third transition state in the aqueous cleavage of the Si-H bond of SiF3-H by HF, 3 further explicit waters, etchant at 1 mol/L, associative path; at this point: Si-H breaks and H transfer; ωB97M-V/SMD//B3LYP-D4; WBI of the Si–H bond to the leaving group: 0.36; IAO-derived charge of the silicon center: 1.95 e; partial charge on the leaving hydrogen from intrinsic atomic orbital analysis: -0.24 e
intermediate in the aqueous cleavage of the Si-H bond of Si(OSiH3)(SiH3)2-H (a cluster model of silicon's native oxide) by HF2⁻, 3 further explicit waters, etchant at 1 mol/L, associative path; at this point: adduct; ωB97M-V/SMD//B3LYP-D4; WBI of the Si–H bond to the leaving group: 0.92; IAO-derived charge of the silicon center: 0.66 e; partial charge on the leaving hydrogen from intrinsic atomic orbital analysis: -0.14 e; bond order (Wiberg) of the new Si–F linkage: 0.15
second transition state in the aqueous cleavage of the Si-H bond of Si(GeH3)3-H (a cluster model of SiGe) by OH⁻, 3 further explicit waters, etchant at 1 mol/L, associative path; at this point: Si-H breaks; ωB97M-V/SMD//B3LYP-D4; WBI of the Si–H bond to the leaving group: 0.17; IAO-derived charge of the silicon center: 0.61 e; partial charge on the leaving hydrogen from intrinsic atomic orbital analysis: -0.46 e
second intermediate in the aqueous oxidation of the Si-H bond of Si(NH2)3-H (a cluster model of hydrogen-rich nitride or polysilazane) by H2O2, 3 further explicit waters, etchant at 1 mol/L, multistep oxidation; at this point: adduct; ωB97M-V/SMD//B3LYP-D4; WBI of the Si–H bond to the leaving group: 0.82; IAO-derived charge of the silicon center: 1.51 e; partial charge on the leaving hydrogen from intrinsic atomic orbital analysis: -0.23 e; bond order (Wiberg) of the new Si–O linkage: 0.72
second transition state in the aqueous cleavage of the Si-H bond of Si(GeH3)2(OH)-H (a cluster model of SiGe) by OH⁻, 3 further explicit waters, etchant at 1 mol/L, associative path; at this point: Si-H breaks; ωB97M-V/SMD//B3LYP-D4; WBI of the Si–H bond to the leaving group: 0.11; IAO-derived charge of the silicon center: 1.15 e; partial charge on the leaving hydrogen from intrinsic atomic orbital analysis: -0.49 e
the second transition state in the aqueous cleavage of the Si-H bond of SiH(SiH3)2-H (a cluster model of silicon) by water (helped by NH3), 3 further explicit waters, etchant at 1 mol/L, associative path; at this point: Si-H breaks and H transfer; ωB97M-V/SMD//B3LYP-D4; WBI of the Si–H bond to the leaving group: 0.27; IAO-derived charge of the silicon center: 0.57 e; partial charge on the leaving hydrogen from intrinsic atomic orbital analysis: -0.28 e
first transition state in the aqueous oxidation of the Si-H bond of Si(GeH3)2F-H (a cluster model of SiGe) by peracetic acid, 3 further explicit waters, etchant at 1 mol/L, multistep oxidation; at this point: Si-O forms and 2 H transfers; ωB97M-V/SMD//B3LYP-D4; WBI of the Si–H bond to the leaving group: 0.88; IAO-derived charge of the silicon center: 0.84 e; partial charge on the leaving hydrogen from intrinsic atomic orbital analysis: -0.17 e; Wiberg bond index of the forming Si–O bond: 0.38
the second transition state in the aqueous cleavage of the Si-H bond of Si(SiH3)3-H (a cluster model of silicon) by water (helped by NH3), 3 further explicit waters, etchant at 1 mol/L, associative path; at this point: Si-H breaks and 2 H transfers; ωB97M-V/SMD//B3LYP-D4; WBI of the Si–H bond to the leaving group: 0.16; IAO-derived charge of the silicon center: 0.47 e; partial charge on the leaving hydrogen from intrinsic atomic orbital analysis: -0.29 e
second transition state in the aqueous cleavage of the Si-H bond of SiH(SiH3)2-H (a cluster model of silicon) by HF, 3 further explicit waters, etchant at 1 mol/L, associative path; at this point: Si-H breaks and H transfer; ωB97M-V/SMD//B3LYP-D4; WBI of the Si–H bond to the leaving group: 0.39; IAO-derived charge of the silicon center: 0.60 e; partial charge on the leaving hydrogen from intrinsic atomic orbital analysis: -0.31 e
second transition state in the aqueous cleavage of the Si-H bond of Si(SiH3)F2-H (a cluster model of silicon) by F⁻, 3 further explicit waters, etchant at 1 mol/L, associative path; at this point: Si-H breaks and 3 H transfers; ωB97M-V/SMD//B3LYP-D4; WBI of the Si–H bond to the leaving group: 0.48; IAO-derived charge of the silicon center: 1.52 e; partial charge on the leaving hydrogen from intrinsic atomic orbital analysis: -0.32 e
transition state in the aqueous cleavage of the Si-H bond of Si-H at a corner of a ten-atom cage cut from silicon and capped with H, as on a (111) face (a cluster model of silicon) by HF, 3 further explicit waters, etchant at 1 mol/L, direct path with no adduct; at this point: Si-F forms, Si-H breaks and 3 H transfers; ωB97M-V/SMD//B3LYP-D4; WBI of the Si–H bond to the leaving group: 0.37; IAO-derived charge of the silicon center: 0.54 e; partial charge on the leaving hydrogen from intrinsic atomic orbital analysis: -0.27 e; Wiberg bond index of the forming Si–F bond: 0.50
the second transition state in the aqueous cleavage of the Si-H bond of SiH(GeH3)F-H (a cluster model of SiGe) by water, 3 further explicit waters, in pure water, associative path; at this point: Si-H breaks and H transfer; ωB97M-V/SMD//B3LYP-D4; WBI of the Si–H bond to the leaving group: 0.38; IAO-derived charge of the silicon center: 1.18 e; partial charge on the leaving hydrogen from intrinsic atomic orbital analysis: -0.27 e
the intermediate in the aqueous cleavage of the Si-H bond of SiH(SiH3)2-H (a cluster model of silicon) by F⁻, 2 further explicit waters, etchant at 1 mol/L, associative path; at this point: adduct; ωB97M-V/SMD//B3LYP-D4; WBI of the Si–H bond to the leaving group: 0.77; IAO-derived charge of the silicon center: 0.40 e; partial charge on the leaving hydrogen from intrinsic atomic orbital analysis: -0.28 e; bond order (Wiberg) of the new Si–F linkage: 0.25
first transition state in the aqueous cleavage of the Si-H bond of Si(SiH3)2F-H (a cluster model of silicon) by OH⁻, 3 further explicit waters, etchant at 1 mol/L, associative path; at this point: Si-O forms and 2 H transfers; ωB97M-V/SMD//B3LYP-D4; WBI of the Si–H bond to the leaving group: 0.92; IAO-derived charge of the silicon center: 0.72 e; partial charge on the leaving hydrogen from intrinsic atomic orbital analysis: -0.15 e; Wiberg bond index of the forming Si–O bond: 0.14
transition state in the aqueous oxidation of the Si-H bond of Si(GeH3)(SiH3)2-H (a cluster model of SiGe) by peracetic acid, 3 further explicit waters, etchant at 1 mol/L, one-step oxidation; at this point: Si-O forms, H-O forms, Si-H breaks, O-O breaks and 2 H transfers; ωB97M-V/SMD//B3LYP-D4 (remark: probably too high, as this functional overestimates saddles with a long O-O bond); WBI of the Si–H bond to the leaving group: 0.63; IAO-derived charge of the silicon center: 0.08 e; partial charge on the leaving hydrogen from intrinsic atomic orbital analysis: 0.02 e; Wiberg bond index of the forming Si–O bond: 0.12
second transition state in the aqueous cleavage of the Si-H bond of Si(SiH3)3-H (a cluster model of silicon) by NH2O⁻, 3 further explicit waters, etchant at 1 mol/L, associative path; at this point: Si-H breaks and H transfer; ωB97M-V/SMD//B3LYP-D4; WBI of the Si–H bond to the leaving group: 0.12; IAO-derived charge of the silicon center: 0.43 e; partial charge on the leaving hydrogen from intrinsic atomic orbital analysis: -0.25 e
second transition state in the aqueous oxidation of the Si-H bond of Si(OH)2F-H by peracetic acid, 3 further explicit waters, etchant at 1 mol/L, multistep oxidation; at this point: H-O forms, Si-H breaks and O-O breaks; ωB97M-V/SMD//B3LYP-D4 (remark: probably too high, as this functional overestimates saddles with a long O-O bond); WBI of the Si–H bond to the leaving group: 0.55; IAO-derived charge of the silicon center: 1.77 e; partial charge on the leaving hydrogen from intrinsic atomic orbital analysis: -0.13 e
first transition state in the aqueous cleavage of the Si-H bond of Si-H at a corner of a ten-atom cage cut from silicon and capped with H, as on a (111) face (a cluster model of silicon) by water, 3 further explicit waters, in pure water, associative path; at this point: Si-O forms and 2 H transfers; ωB97M-V/SMD//B3LYP-D4; WBI of the Si–H bond to the leaving group: 0.89; IAO-derived charge of the silicon center: 0.41 e; partial charge on the leaving hydrogen from intrinsic atomic orbital analysis: -0.15 e; Wiberg bond index of the forming Si–O bond: 0.38
first transition state in the aqueous oxidation of the Si-H bond of Si(GeH3)2(OH)-H (a cluster model of SiGe) by HO2⁻, 3 further explicit waters, etchant at 1 mol/L, multistep oxidation; at this point: Si-O forms; ωB97M-V/SMD//B3LYP-D4; WBI of the Si–H bond to the leaving group: 0.85; IAO-derived charge of the silicon center: 0.81 e; partial charge on the leaving hydrogen from intrinsic atomic orbital analysis: -0.21 e; Wiberg bond index of the forming Si–O bond: 0.16
second transition state in the aqueous cleavage of the Si-H bond of Si-H on the dimer of a nine-atom cage cut from Si(100) and capped with H (a cluster model of silicon) by water, 3 further explicit waters, in pure water, associative path; at this point: Si-H breaks and 2 H transfers; ωB97M-V/SMD//B3LYP-D4; WBI of the Si–H bond to the leaving group: 0.42; IAO-derived charge of the silicon center: 0.53 e; partial charge on the leaving hydrogen from intrinsic atomic orbital analysis: -0.31 e
first transition state in the aqueous cleavage of the Si-H bond of Si(GeH3)(SiH3)(OH)-H (a cluster model of SiGe) by HF, 3 further explicit waters, etchant at 1 mol/L, associative path; at this point: Si-F forms and 2 H transfers; ωB97M-V/SMD//B3LYP-D4; WBI of the Si–H bond to the leaving group: 0.91; IAO-derived charge of the silicon center: 0.75 e; partial charge on the leaving hydrogen from intrinsic atomic orbital analysis: -0.16 e; Wiberg bond index of the forming Si–F bond: 0.25
transition state in the aqueous oxidation of the Si-H bond of Si(SiH3)2F-H (a cluster model of silicon) by H2O2 with HF, 3 further explicit waters, etchant at 1 mol/L, its parts already together, one-step oxidation; at this point: Si-O forms, H-O forms, Si-H breaks, O-O breaks and 4 H transfers; ωB97M-V/SMD//B3LYP-D4; WBI of the Si–H bond to the leaving group: 0.65; IAO-derived charge of the silicon center: 0.87 e; partial charge on the leaving hydrogen from intrinsic atomic orbital analysis: -0.09 e; Wiberg bond index of the forming Si–O bond: 0.51
second intermediate in the aqueous cleavage of the Si-H bond of SiF3-H by water, 3 further explicit waters, in pure water, associative path; at this point: adduct; ωB97M-V/SMD//B3LYP-D4; WBI of the Si–H bond to the leaving group: 0.83; IAO-derived charge of the silicon center: 1.76 e; partial charge on the leaving hydrogen from intrinsic atomic orbital analysis: -0.24 e; bond order (Wiberg) of the new Si–O linkage: 0.67
second transition state in the aqueous cleavage of the Si-H bond of Si-H on the dimer of a nine-atom cage cut from Si(100) and capped with H (a cluster model of silicon) by F⁻, 3 further explicit waters, etchant at 1 mol/L, associative path; at this point: Si-F forms, Si-O breaks and 3 H transfers; ωB97M-V/SMD//B3LYP-D4; WBI of the Si–H bond to the leaving group: 0.74; IAO-derived charge of the silicon center: 0.65 e; partial charge on the leaving hydrogen from intrinsic atomic orbital analysis: -0.26 e; Wiberg bond index of the forming Si–F bond: 0.25
first intermediate in the aqueous cleavage of the Si-H bond of Si(NH2)3-H (a cluster model of hydrogen-rich nitride or polysilazane) by water, 3 further explicit waters, in pure water, associative path; at this point: adduct; ωB97M-V/SMD//B3LYP-D4; WBI of the Si–H bond to the leaving group: 0.82; IAO-derived charge of the silicon center: 1.52 e; partial charge on the leaving hydrogen from intrinsic atomic orbital analysis: -0.25 e; bond order (Wiberg) of the new Si–O linkage: 0.58
the second transition state in the aqueous cleavage of the Si-H bond of Si(GeH3)(OH)2-H (a cluster model of SiGe) by F⁻, 3 further explicit waters, etchant at 1 mol/L, associative path; at this point: Si-H breaks; ωB97M-V/SMD//B3LYP-D4; WBI of the Si–H bond to the leaving group: 0.11; IAO-derived charge of the silicon center: 1.58 e; partial charge on the leaving hydrogen from intrinsic atomic orbital analysis: -0.48 e
intermediate in the aqueous oxidation of the Si-H bond of SiH2(GeH3)-H (a cluster model of SiGe) by HO2⁻, 3 further explicit waters, etchant at 1 mol/L, multistep oxidation; at this point: adduct; ωB97M-V/SMD//B3LYP-D4; WBI of the Si–H bond to the leaving group: 0.87; IAO-derived charge of the silicon center: 0.71 e; partial charge on the leaving hydrogen from intrinsic atomic orbital analysis: -0.19 e; bond order (Wiberg) of the new Si–O linkage: 0.41